| compound | system | method | ²⁷Al CQ [MHz] | spin density integrated over the atom's Voronoi cell [electrons] |
|---|---|---|---|---|
| aluminum nitride | beryllium–zirconium defect pair (BeAl–ZrAl), charge +1, spin 1/2, about C1 symmetry, nucleus: Al with 4 N at 1.87 to 1.89 Å, 1.88 Å from the atom with the most spin | r²SCAN on HSE06 geometries | -3.35 | -0.003 |